Task: estimate the HSE06 hybrid DFT result for the (11-20) Nb3TiC2Ge2 surface (space group P3m1) (7.9 Å thick).
Answer: E_vac − EF 3.93 eV

Task: estimate the DFT (PBEsol) result for Ti4Ru5Al (space group P4/mmm).
Answer: incompressibility 230 GPa

Task: estimate the optB86b-vdW result for the (100) Ti2Al3 surface (space group I4/mmm) (8.3 Å thick) (remark: doubtful: it includes the strain energy of another functional's geometry).
Answer: specific surface energy 1.70 J/m2

Q: What does HSE06 hybrid DFT give for a neutral vacant Sc site (3-fold site) in Sc3C (space group R-3m) (calculated in a cell of 36 atoms)?
A: The density of electronic states g(E) within roughly 0.4 eV on either side of the Fermi level is 0.722 states/eV per atom.

Q: What does TASK give for a substitutional In impurity at the Ge site (site 3 of 3) in Ca5Ge3O (space group Fmmm) (1 out of 12)?
A: The density of electronic states g(E) within roughly 0.4 eV on either side of the Fermi level is 0.458 states/eV per atom.

Q: What does TASK give for an atomically thin sheet of FeWO4Cl (space group P4/nmm) (1L) (remark: not the ground state)?
A: The ionization potential (IP) is 8.85 eV.

Q: What does HSE06 hybrid DFT give for Mg3ZnW4O16 (space group C2)?
A: The E_f is -2.34 eV/atom.

Task: estimate the r2SCAN meta-GGA result for a (101) film of Sc2Sb (about 7 Å thick, with Y for the outermost Sc).
Answer: E_vac − EF 3.10 eV

Q: What does PBEsol+D3(BJ) give for a substitutional Ge impurity at the O site (2-fold site) in benitoite-type BaSi4O9 (1 out of 18) (remark: doubtful: it includes the strain energy of another functional's geometry)?
A: The energy of substitution is 8.51 eV.

Task: estimate the DFT (PBEsol) result for Cd substituting for Ti in TiSi2 (space group P3212) (1 in 9).
Answer: density of electronic states g(E) within roughly 0.4 eV on either side of the Fermi level 0.381 states/eV per atom

Q: What does r2SCAN meta-GGA give for a neutral vacant U site in Ba2CaUO6 (space group P2_1/c) (relative to the pure elements, supercell of 40 atoms) (remark: doubtful: it includes the strain energy of another functional's geometry)?
A: The E_f is 22.16 eV.

Q: What does HSE06 hybrid DFT give for Pd7BiAs2 (space group Fmmm)?
A: The calculated electronic band gap is 0.00 eV.